DFT results

Within r2SCAN on r2SCAN+rVV10 geometries, reacted NF3 (split into N (on Mo) and 3 × F (on Mo)) on clean Mo(110) (adsorption density 0.89 nm⁻²) (remark: other products may be lower) is found to have a work function Φ of the adsorbate/substrate system of 4.76 eV.